First-principles data

Crystal	Space group	System	Functional	Remark	Result
Al3InSe4	Pm-3m	+1.6% uniaxial strain along [110], other dimensions held	LDA	-	DOS within ~0.2 eV of EF 0.504 states/eV per atom
NbInGa	Cmcm	-	BEEF-vdW	-	DOS within ~0.2 eV of EF 0.378 states/eV per atom
intermetallic MoFe2Ni	P4/mmm, No. 123	P = 2.5 GPa	PBEsol+SOC	doubtful	DOS within ~0.2 eV of EF 0.730 states/eV per atom; largest on-site spin moment 1.235 Bohr magnetons; maximum absolute m_orb over all atomic sites 0.041 Bohr magnetons
tantalum niobium tungsten carbide (TaNb3W2C3)	P3m1, No. 156	-	OFR2	-	DOS within ~0.2 eV of EF 0.384 states/eV per atom
Ni2Ga2Sn	P-3m1	-1.5% biaxial strain in the (0001) plane	LDA	-	DOS within ~0.2 eV of EF 0.242 states/eV per atom; half-trace of the in-plane stress tensor (compression negative) -3.517 GPa
hafnium zirconium ruthenium nitride (Hf2ZrRuN4)	P4mm, No. 99	-	HSE06	-	DOS within ~0.2 eV of EF 0.278 states/eV per atom
intermetallic ZrV2	I4/mmm, No. 139	-	HSE06	-	DOS within ~0.2 eV of EF 0.800 states/eV per atom; average Fermi velocity 3.156 10⁵ m/s
AgInSe2	P3m1	-	r2SCAN	-	DOS within ~0.2 eV of EF 0.164 states/eV per atom